First-principles data

crystal & space group & method & result \\
\hline
SnTcO$_{4}$ & I4$_{1}$md & HSE & theoretical smallest valence-to-conduction band separation at the same k-point 2.48 eV \\
GaCl$_{3}$ & R-3c & HSE & theoretical smallest valence-to-conduction band separation at the same k-point 3.00 eV; theoretical electronic band gap E$_{g}$ with SOC included 2.99 eV \\